Within PET-MAD-S 1.6 (machine-learned potential), ZnGa<sub>6</sub>SiN<sub>8</sub> [P-42m, No. 111] is found to have a ΔH<sub>f</sub> of -0.70 eV per atom. Within SevenNet-l3i5 (machine-learned potential), TiGe<sub>2</sub>O<sub>6</sub> [P-31m, No. 162] is found to have a ΔH<sub>f</sub> of -2.03 eV per atom. Within hybrid DFT (HSE06), full-Heusler MnFe<sub>2</sub>Si (remark: doubtful) is found to have a ΔH<sub>f</sub> of 0.17 eV per atom. K4SSe [R-3m] was studied in PET-OMAD-S+D3(BJ) (machine-learned potential), where its ΔH<sub>f</sub> equals -1.17 eV per atom. Within hybrid DFT (HSE06), MoPdZn2 [P4/mmm] is found to have a ΔH<sub>f</sub> of -0.18 eV per atom. V<sub>5</sub>Mo<sub>3</sub> [Pmm2, No. 25] was studied in PET-OMat-S (machine-learned potential), where its ΔH<sub>f</sub> equals -0.08 eV per atom. Ta<sub>8</sub>Ga [I4/mmm, No. 139] was studied in DFT (PBEsol), where its ΔH<sub>f</sub> equals -0.04 eV per atom. Within rSCAN, MgHfIrGa [F-43m, No. 216] is found to have a ΔH<sub>f</sub> of -0.61 eV per atom.